Computed values

trigonal GaYGe (P3m1, trigonal) was studied in r2SCAN, where its volume equals 21.0 Å³/atom.

Within r2SCAN, hexagonal CoHf₆P₂ (P6̄2m, hexagonal) is found to have a volume of 17.8 Å³/atom.

orthorhombic InY₂SbO₇ (Imma, orthorhombic) was studied in r2SCAN, where its volume equals 12.9 Å³/atom.

cubic SnPdIrSc (F4̄3m, cubic) was studied in r2SCAN, where its volume equals 17.1 Å³/atom.